monoclinic SnGe3Si2P8 [#6] was studied in MACE-MPA-0 (machine-learned potential), where its volume equals 22.0 Å³/atom.
orthorhombic GaAlNP [#25] was studied in PET-MAD-S 1.6 (machine-learned potential), where its shear modulus (Hill average) equals 70.98 GPa, its Young's modulus (Hill average) equals 178.7 GPa, its Poisson's ratio (Hill average) equals 0.259, its Vickers hardness (empirical estimate) equals 10.72 GPa, its longitudinal speed of sound in a polycrystal equals 7.483 km/s and its transverse speed of sound in a polycrystal equals 4.267 km/s.
tetragonal Cs2AgSbI6 [#123] (-1.5% axial strain in the [110] direction) was studied in PBE, where its lattice constant a equals 6.034 Å, its lattice constant c equals 12.47 Å, its density equals 4.599 g/cm³, its mean distance to the nearest neighbour equals 3.220 Å, its shortest distance from Cs to its first shell of neighbours equals 4.025 Å and its longest distance from Cs to its first shell of neighbours equals 4.351 Å.
Within PBEsol, MgTe [P63mc] (+3% uniaxial strain along [11-20], other dimensions held) is found to have an energy relative to the unstrained cell of 4.750 meV/atom and a uniaxial stress, positive in tension of 1.515 GPa.
monoclinic WV3O8 [#12] was studied in PBEsol, where its magnetic moment equals 0.38 μB/atom.
Within PBE, orthorhombic Mg3ZnS3Se [#25] is found to have an electron effective mass of 0.23 m_e.
Y3In2N5 [R-3m] was studied in AM05, where its electron effective mass equals 0.49 m_e.
Within PBEsol, monoclinic FeCoB2 [#11] is found to have a density of states within about 0.2 eV of the Fermi level of 0.480 states/eV per atom and a largest spin moment on one atom of 0.818 μB.
low cristobalite (SiO2) (+2% (100) biaxial strain, out-of-plane dimension fixed) was studied in PW91, where its energy relative to the unstrained cell equals 1.995 meV/atom and its mean in-plane stress, positive in tension equals 1.151 GPa.
orthorhombic GeSi7 [#38] (at 4.5 GPa) was studied in Tersoff (force field), where its volume equals 19.5 Å³/atom.
SnGe2S3 [I4/mmm] was studied in PBEsol, where its volume equals 20.7 Å³/atom.
Within PBE, rhombohedral HfTiC [#160] ((0001) plane strained biaxially by -1%) is found to have a lattice constant a of 3.167 Å, a lattice constant c of 15.15 Å, a density of 9.022 g/cm³, a mean distance to the nearest neighbour of 2.166 Å, a shortest distance from Hf to its first shell of neighbours of 2.265 Å and a longest distance from Hf to its first shell of neighbours of 2.265 Å.
rhombohedral Sc2InGaO6 [#146] was studied in LDA, where its electron effective mass equals 0.39 m_e.
GaSc3N4 [Pm] was studied in PBEsol, where its calculated smallest direct gap equals 1.393 eV.
HfO2 [Pca21] was studied in HSE06@PBE, where its calculated band gap equals 6.23 eV. Measurements on HfO2 (monoclinic, P21/c) find a band gap of 5.7 eV.
Within PBEsol, trigonal CdZnO2 [#156] ((0001) plane strained biaxially by +2.4%) is found to have an energy relative to the unstrained cell of 6.123 meV/atom and a mean in-plane stress, positive in tension of 3.016 GPa.